First-principles data

According to RPBE ΔSCF on r2SCAN+rVV10 geometries, a surface Ta atom (bonded to 5 N, and to S of the adsorbate; 0.6 Å below the adsorbate-free surface's top heavy atom; one of 2 alike) beside reacted H2S (split into SH (on Ta) and H (on Ta)) on TaN(100) (cubic, clean, distorted) (at a coverage of 0.65/nm²) (remark: its lab check passed, but had no case like this; the thin slab distorts; the surface is metastable, as it has a lower form; the slab is probably too thin, so it may be 0.4 eV off; other products may be lower) has a Ta 4f7/2 chemical shift referenced to the substrate's own Ta 4f7/2 line of -0.30 eV.